| crystal | symmetry | system | theory | remark | result |
|---|---|---|---|---|---|
| Pd-Au-Cu-In compound PdAu2CuIn2 | P3m1, no. 156 | - | OFR2 | - | DOS near E_F (about ±0.2 eV) 0.256 states/eV per atom |
| Sr2PtZn3Ga4 | P-4m2 | - | HISS | - | DOS near E_F (about ±0.2 eV) 0.344 states/eV per atom |
| Pd-Cu-Sn compound Pd3Cu3Sn2 | Pmmm, no. 47 | lattice parameters set to Ni3Cu3Sn2 values | HSE06 | - | DOS near E_F (about ±0.2 eV) 0.305 states/eV per atom |
| Ba-Hg-Pb compound BaHgPb | P6_3/mmc, no. 194 | - | PBEsol | - | DOS near E_F (about ±0.2 eV) 0.235 states/eV per atom |
| Ta-Ag-Cu compound TaAgCu4 | F-43m, no. 216 | lattice parameters set to TaRhCu4 values | HSE06 | - | DOS near E_F (about ±0.2 eV) 0.167 states/eV per atom |
| TaPtSi (tantalum platinum silicide) | Cmcm, no. 63 | - | PBEsol | - | DOS near E_F (about ±0.2 eV) 0.578 states/eV per atom; G_VRH 94.96 GPa; Young's modulus (Voigt–Reuss–Hill average) 252.1 GPa; energy difference ΔE with respect to the Pnma phase 175.4 meV per atom; VRH Poisson's ratio 0.328; speed of sound (longitudinal, polycrystalline) 4.995 km/s |
| Zr4PbCdC2 (zirconium lead cadmium carbide) | P-6m2, no. 187 | lattice parameters set to Zr4GeCdC2 values | LDA (VWN) | - | DOS near E_F (about ±0.2 eV) 0.537 states/eV per atom |
| FeNi2Ge | Fm-3m | - | EV93 | - | DOS near E_F (about ±0.2 eV) 0.661 states/eV per atom; Fermi-surface average of v_F 3.897 10⁵ m/s; DOS spin polarization near E_F -32.48 %; maximum atom-resolved spin moment 2.828 μ_B |
| Rh7Sn3 | C2/m | at 9 GPa | revTPSS | - | DOS near E_F (about ±0.2 eV) 0.574 states/eV per atom |
| Li-In compound Li3In | I4/mmm, no. 139 | - | r2SCAN+SOC | - | DOS near E_F (about ±0.2 eV) 0.376 states/eV per atom; Fermi-surface average of v_F 8.897 10⁵ m/s |
| CsHgZnSe2 (cesium mercury zinc selenide) | Cmme, no. 67 | - | r2SCAN | - | DOS near E_F (about ±0.2 eV) 0.640 states/eV per atom |
| ZrRuMnAl | F-43m | +1.6% uniaxial strain along [001], other dimensions held | LDA | - | DOS near E_F (about ±0.2 eV) 1.095 states/eV per atom; Fermi-surface average of v_F 1.816 10⁵ m/s; DOS spin polarization near E_F -84.92 %; maximum atom-resolved spin moment 1.741 μ_B; strain-induced change in total energy 3.036 meV per atom; applied uniaxial stress (σ > 0 for tension) 4.287 GPa |
| Ta2Nb2Ni5 | Immm | on the lattice of Ta2Nb2Ir5 | SCAN+rVV10 | - | DOS near E_F (about ±0.2 eV) 1.082 states/eV per atom |
| Au-Sn-Bi compound AuSnBi | Cm, no. 8 | lattice parameters set to InSnBi values | OFR2 | doubtful: a control may not isolate what it is meant to, or may not be quite as described | DOS near E_F (about ±0.2 eV) 0.488 states/eV per atom; Fermi-surface average of v_F 8.335 10⁵ m/s |
| CuO (copper oxide) | Cmce, no. 64 | under +0.75% shear between [010] and [100] | r2SCAN+rVV10 | - | DOS near E_F (about ±0.2 eV) 0.647 states/eV per atom; strain-induced change in total energy 0.114 meV per atom; stress in shear 0.135 GPa |
| W2Mo2CrC5 (tungsten molybdenum chromium carbide) | Amm2, no. 38 | - | LDA | - | DOS near E_F (about ±0.2 eV) 0.216 states/eV per atom |
| HfNb4 | C2/m | - | r2SCAN | - | DOS near E_F (about ±0.2 eV) 1.328 states/eV per atom; G_VRH 28.71 GPa; Young's modulus (Voigt–Reuss–Hill average) 81.17 GPa; VRH Poisson's ratio 0.414; speed of sound (longitudinal, polycrystalline) 4.475 km/s; transverse elastic wave velocity in the polycrystal 1.718 km/s |
| Ag-Cu-Al compound Ag4CuAl3 | P2/m, no. 10 | - | SG4 | - | DOS near E_F (about ±0.2 eV) 0.254 states/eV per atom |
| PbZnTe2 (lead zinc telluride) | P4/mmm, no. 123 | - | BEEF-vdW | - | DOS near E_F (about ±0.2 eV) 0.429 states/eV per atom |
| MnFe3S4 (manganese iron sulfide) | P-42m, no. 111 | lattice parameters set to MnFe3Se4 values | PBEsol | - | DOS near E_F (about ±0.2 eV) 0.895 states/eV per atom; DOS spin polarization near E_F -49.17 %; maximum atom-resolved spin moment 2.139 μ_B |
| Cd4SnSe2Te3 | R-3m | - | PBEsol | doubtful | DOS near E_F (about ±0.2 eV) 0.255 states/eV per atom |
| CuZnO2 | P3m1 | +2% uniaxial strain along [1-100], other dimensions held | vdW-DF-cx | - | DOS near E_F (about ±0.2 eV) 0.748 states/eV per atom; Fermi-surface average of v_F 2.002 10⁵ m/s; strain-induced change in total energy 3.052 meV per atom; applied uniaxial stress (σ > 0 for tension) 3.629 GPa |
| NbSnSe4 (niobium tin selenide) | - | isolated sheet, strained +3% along both in-plane axes | r2SCAN | - | DOS near E_F (about ±0.2 eV) 0.481 states/eV per atom; strain-induced change in total energy 15.11 meV per atom; average in-plane stress (tensile positive) 1.862 N/m |
| TaWV2C4 (tantalum tungsten vanadium carbide) | C2/m, no. 12 | lattice parameters set to ZrWV2C4 values | HSE06 | - | DOS near E_F (about ±0.2 eV) 0.313 states/eV per atom |